Crystal	System	Functional	Quadrupole coupling eQVzz/h of ⁷⁵As [MHz]	Net spin on the atom (in its Voronoi cell) [electrons]
gallium arsenide	gallium–oxygen complex (Ga<sub>As</sub>–O<sub>As</sub>), charge 0, spin 1/2, about C1 symmetry, nucleus: As with 4 Ga at 2.45 to 2.50 Å, 4.04 Å from the atom with the most spin	PBEsol on HSE06 geometries	17.3	0.059